Simulation summary

formula  space group  method  incompressibility [GPa]
MgNi5  Cmmm  DFT (PBEsol)  173
Rb4ClBr3  Pm-3m  PET-MAD-S 1.6 (machine-learned potential)  13